{"formula": "an O vacancy near the interface of amorphous Al2O3 on bixbyite In2O3(001)", "case": "0.1 Å into the amorphous Al2O3 from interface 1, at a site bonded to 2 Al + 2 In", "xc": "HISS", "remark": "one site in one model; a metastable level in HSE06; a nearby site is lower; a lower state of another sort isn't counted; includes a wider rearrangement of the stack; not converged with the cell's size; a lower structure may be missing; the same calculation in HSE06 missed its lab check", "(+2/+1) charge-transition level measured from the valence-band top of bixbyite In2O3 [eV]": 3.42}